Simulation summary

[r2SCAN] FO3PRb2 (#62): static dielectric constant κ = 6.0